First-principles data

SmCuO3 (Pnma), double counting: following, kelvin: 600
functional: PBEsol+DMFT at 600 K
remark: 4f levels left out
magnetic ions' share of the states at the poorer edge of the gap by DMFT, taken as 0 if there is no gap or a wide band sets it: 0.0 %

ZrFeSi (Pnma, no. 62), double counting: fixed, kelvin: 600
functional: PBEsol+DMFT at 600 K with a fixed double counting
magnetic ions' share of the states at the poorer edge of the gap by DMFT, taken as 0 if there is no gap or a wide band sets it: 0.0 %

SrLaRuO4 (I4mm, no. 107), double counting: following, kelvin: 600
functional: PBEsol+DMFT at 600 K
magnetic ions' share of the states at the poorer edge of the gap by DMFT, taken as 0 if there is no gap or a wide band sets it: 0.0 %

Ni2MnIn (Fm-3m, no. 225), double counting: fixed, kelvin: 600
functional: PBEsol+DMFT at 600 K with a fixed double counting
magnetic ions' share of the states at the poorer edge of the gap by DMFT, taken as 0 if there is no gap or a wide band sets it: 0.0 %

LiRuO3 (R3c, no. 161), double counting: following, kelvin: 600
functional: PBEsol+DMFT at 600 K
magnetic ions' share of the states at the poorer edge of the gap by DMFT, taken as 0 if there is no gap or a wide band sets it: 0.0 %

double perovskite Sr2CrSbO6 (C2/m, no. 12)
functional: PBEsol+DMFT at 600 K
magnetic ions' share of the states at the poorer edge of the gap by DMFT, taken as 0 if there is no gap or a wide band sets it: 62 %
mean lasting moment of the Cr atoms by DMFT: 2.9 μB

Ba3CoN3 (P6_3/m, no. 176), double counting: fixed, kelvin: 600
functional: PBEsol+DMFT at 600 K with a fixed double counting
magnetic ions' share of the states at the poorer edge of the gap by DMFT, taken as 0 if there is no gap or a wide band sets it: 0.0 %

Fe2O(PO4) (C2/c, no. 15), double counting: following, kelvin: 600
functional: PBEsol+DMFT at 600 K
magnetic ions' share of the states at the poorer edge of the gap by DMFT, taken as 0 if there is no gap or a wide band sets it: 52 %

Mn2Pd3As (P-3m1, no. 164), double counting: fixed, kelvin: 600
functional: PBEsol+DMFT at 600 K with a fixed double counting
magnetic ions' share of the states at the poorer edge of the gap by DMFT, taken as 0 if there is no gap or a wide band sets it: 0.0 %
mean lasting moment of the Mn atoms by DMFT: 4.1 μB

NiSi2 (Fm-3m), double counting: fixed, kelvin: 600
functional: PBEsol+DMFT at 600 K with a fixed double counting
magnetic ions' share of the states at the poorer edge of the gap by DMFT, taken as 0 if there is no gap or a wide band sets it: 0.0 %

CaCr2O4 (P21/m), double counting: following, kelvin: 600
functional: PBEsol+DMFT at 600 K
magnetic ions' share of the states at the poorer edge of the gap by DMFT, taken as 0 if there is no gap or a wide band sets it: 79 %
mean lasting moment of the Cr atoms by DMFT: 2.9 μB

MnWO4 (P2/c), double counting: following, kelvin: 600
functional: PBEsol+DMFT at 600 K
magnetic ions' share of the states at the poorer edge of the gap by DMFT, taken as 0 if there is no gap or a wide band sets it: 4 %
mean lasting moment of the Mn atoms by DMFT: 4.8 μB

BiCuF6 (R-3), double counting: following, kelvin: 600
functional: PBEsol+DMFT at 600 K
magnetic ions' share of the states at the poorer edge of the gap by DMFT, taken as 0 if there is no gap or a wide band sets it: 3 %

NiPdAs (P-62m)
functional: PBEsol+DMFT at 600 K with a fixed double counting
magnetic ions' share of the states at the poorer edge of the gap by DMFT, taken as 0 if there is no gap or a wide band sets it: 0.0 %

RbCoS2 (Cmcm, no. 63), double counting: following, kelvin: 600
functional: PBEsol+DMFT at 600 K
magnetic ions' share of the states at the poorer edge of the gap by DMFT, taken as 0 if there is no gap or a wide band sets it: 0.0 %

MnP2O6 (C2/c, no. 15), double counting: following, kelvin: 600
functional: PBEsol+DMFT at 600 K
magnetic ions' share of the states at the poorer edge of the gap by DMFT, taken as 0 if there is no gap or a wide band sets it: 22 %
mean lasting moment of the Mn atoms by DMFT: 4.9 μB